Computed values

When K3SeF in Pm-3m, No. 221 is calculated with PBEsol+D3(BJ), the directionally averaged hole effective mass (harmonic mean) is 0.761 m₀, the modulus of rigidity (Hill average) is 18.39 GPa, the isotropic Young's modulus in the Voigt–Reuss–Hill (VRH) scheme is 45.65 GPa, the C11 is 67.55 GPa and the C12 is 10.31 GPa.
We ran HSE06+D3 on C6H8N10O10 in P-1, No. 2 ((001) biaxial strain, ε = +1%) and found that its calculated band gap E_g is 3.58 eV.